{"compound": "TiHfPb₂O₆", "space_group": "Imm2", "method": "DFT (r2SCAN)", "calculated band gap [eV]": 2.09}
{"compound": "BeZn2CdTe4", "space_group": "Pm", "method": "hybrid DFT (HSE06)", "calculated band gap [eV]": 2.29}
{"compound": "ordered MgTe₀.₂₅Se₀.₇₅", "space_group": "Pm3̄m", "method": "HSEsol+SOC", "calculated band gap [eV]": 1.78}
{"compound": "Cd₄ZnBeSe₆", "space_group": "Cm", "system": "in the BeZnCd₄S₆ lattice", "method": "GW (G0W0@r²SCAN)", "calculated band gap [eV]": 2.66}
{"compound": "sodium hydroselenide", "space_group": "Ama2", "method": "hybrid DFT (HSE06)", "calculated band gap [eV]": 3.64}
{"compound": "Cu₂BaP₄", "space_group": "Fddd", "system": "in the BaAu₂P₄ lattice", "method": "hybrid DFT (HSE06)", "calculated band gap [eV]": 0.70}
{"compound": "Be2CdHgS4", "space_group": "I-4", "method": "DD-r²SCANH", "calculated band gap [eV]": 3.27}
{"compound": "ilmenite-type zinc metagermanate", "method": "hybrid DFT (HSE06)", "calculated band gap [eV]": 4.42}
{"compound": "cadmium germanium diphosphide chalcopyrite", "system": "-3% (110) biaxial strain", "observed": "unstrained CdGeP2 (chalcopyrite, I-42d): band gap 1.72 eV", "method": "DFT (LDA)", "calculated band gap [eV]": 0.81}
{"compound": "GaInCr₂O₈", "space_group": "Imm2", "method": "HISS", "remark": "doubtful", "calculated band gap [eV]": 1.80}
{"compound": "ZnS", "space_group": "P3m1", "system": "+5.4% shear strain between [0001] and [1-100]", "observed": "unstrained ZnS (phase not stated): band gap 3.68 eV (300 K)", "method": "GW (G0W0@r²SCAN)", "calculated band gap [eV]": 3.54}
{"compound": "carborundum", "space_group": "P6̄m2", "observed": "SiC (phase not stated): band gap 3.0 eV (298 K)", "method": "rev-vdW-DF2", "calculated band gap [eV]": 1.60}
{"compound": "Lu₅Y₃O₄", "space_group": "C2", "method": "hybrid DFT (HSE06)", "calculated band gap [eV]": 0.00}
{"compound": "Mg5Au", "space_group": "P4/mmm", "method": "hybrid DFT (HSE06)", "calculated band gap [eV]": 0.00}
{"compound": "cubic GaFeMn₂", "system": "-1% (001) biaxial strain", "method": "hybrid DFT (HSE06)", "calculated band gap [eV]": 0.00}
{"compound": "PtLi₂S₂", "space_group": "Cmc2₁", "method": "hybrid DFT (HSE06)", "calculated band gap [eV]": 2.05}